Simulation summary

PET-OMAD-S (machine-learned potential) run on Sc3CuAu2Si3 (space group Amm2, no. 38) finished: transverse elastic wave velocity in the polycrystal = 2.973 km s⁻¹, θ_D from the mean sound velocity = 388.0 K
optB88-vdW run on Mo3ReS8 (space group Imm2, no. 44), V_S[0] (site 4 of 4), 24 atoms/cell finished: D(E) averaged from about 0.4 eV below to about 0.4 eV above E_F = 0.192 states/eV per atom